First-principles data

PET-MAD (on structures that it relaxed, not DFT) gives the (0001) surface of AlB [P-3m1] a dissociative adsorption barrier of gas-phase H2 (MLIP, on MLIP-relaxed structures) of 0.91 eV.

PET-MAD, on structures that it relaxed and DFT didn't predicts that the (0001) surface of AlAuTi [P6_3/mmc] (remark: on (0001), nearest to Au and Ti) has a dissociative adsorption barrier of gas-phase H2 (MLIP, on MLIP-relaxed structures) of 0.16 eV, a H2 dissociation barrier from the adsorbed state, with energies and relaxed structures from a machine-learned interatomic potential of 0.51 eV and a MLIP transition-state energy for H2 dissociation on MLIP-relaxed structures of 0.16 eV.